Computed values

[DFT (r2SCAN)] Y3Mg3CuAgGa [P-6]: interband part of Im ε(ω) at a photon energy of 3 eV = 6.7, interband part of Im ε(ω) at a photon energy of 5 eV = 6.0
[r2SCAN+rVV10] LaBi3 [I4/mmm]: theoretical electronic band gap Eg with SOC included = 0.00 eV